Calculated properties

Mo₂V in P3̄m1 by LAK => volume 15.5 Å³/atom
β-AlNi by r²SCAN (remark: without LO-TO splitting) => highest Γ-point phonon frequency 311 cm^-1
Sr₆Te₄SSe in C2/m by r²SCAN => ε∞ (isotropic average) 5.087, n∞ (orientational average) 2.256
At₂Br in C2 by rVV10 => volume 42.0 Å³/atom